Computed values

compound	symmetry	system	theory	remark	result	experiment
BrISn	Pnma	-	rVV10	-	density 5.196 g cm⁻³; mean nearest-neighbour (NN) spacing 2.959 Å; cell parameter a 8.867 Å; lattice parameter b 4.423 Å; unit-cell parameter c 10.61 Å; mean distance d_avg of the 3 nearest atoms from the Br site 3.063 Å	-
Ag4Ge2S4SeTe	Cm	-2% biaxial strain in the (001) plane	evGW0@r2SCAN	-	calculated Eg^dir 1.439 eV	-
manganese arsenide	P6_3/mmc	-	LDA (VWN)	-	magnetization M 1.1 Bohr magnetons per atom	saturation moment per atom = 1.7 μB (NiAs type)
CSiTiW	R3m	+1.2% biaxial strain in the (0001) plane	PET-MAD-S 1.6 (machine-learned potential)	-	V/N 13 Å3/atom	-
C5Nb2Si2Zr	P3m1	P3m1 order with 10% unlike pairs	r²SCAN	-	DOS near EF (about ±0.4 eV) 0.283 states/eV per atom; relative energy taking the P3m1 atomic ordering with 20% unlike-species pairs as zero 0.787 meV per atom	-
AgCu2Ni3Sn2	R3m	-	MACE-MPA-0 (machine-learned potential)	without LO-TO splitting	highest-frequency Γ mode without LO–TO splitting 199 cm-1	-
NiIr7	I4/mmm	on the lattice of NiCu7	r²SCAN	-	DOS near EF (about ±0.2 eV) 0.837 states/eV per atom; modulus of rigidity (Hill average) 386.9 GPa; E_VRH 1012 GPa; elastic stiffness constant C11 1230 GPa; elastic stiffness constant C12 702.2 GPa; elastic stiffness constant C13 704.8 GPa	-
Ti3Co5Al2	P4/mmm	-	MGGAC	-	DOS near EF (about ±0.2 eV) 0.357 states/eV per atom; spin polarization ratio near the Fermi energy 73.41 %; largest local spin magnetic moment μ_spin 1.388 Bohr magnetons	-
Br6KSc2	P-31m	-	PET-OMat-S (machine-learned potential)	-	formation energy -1.8 eV per atom	-
Ni3Ta	Pmmn	-1.5% biaxial strain in the (001) plane, other dimensions held	WC	-	calculated bandgap energy 0.0 eV	-
Ba4SrMgN2Bi2	Cmmm	-	r²SCAN	-	formation energy -1.0 eV per atom	-
BiIn2Se	R-3m	-	GGA-PBEsol	-	V/N 27 Å3/atom	-
HfMn4Zn	F-43m	-	SOGGA	-	V/N 12 Å3/atom	-
Ti2FePd9	P4/mmm	+4.5% shear strain between [001] and [100]	HSE	-	magnetization M 0.3 Bohr magnetons per atom	-
strontium magnesium fluoride	Cmcm	-	GGA-PBEsol	-	calculated bandgap energy 6.4 eV	-
cesium hexafluoromanganate(IV)	P-3m1	-	r²SCAN	-	calculated bandgap energy 3.5 eV	-